elementary step H₂* → 2H* on Mo(110) in the presence of 2.7 N(CH₃)₂* per nm², simulation cell of 1.12 nm² in the surface plane
functional: r2SCAN+rVV10//rev-vdW-DF2
remark: the same calculation in rev-vdW-DF2 missed its lab check on clean surfaces' barriers; the top lies below the separated reactants or products
ETS − E(separately adsorbed products): 1.21 eV
transition-state energy referenced to the vapor-phase reactant: -0.52 eV
TS energy shift, covered minus clean surface, gas-referenced: -0.07 eV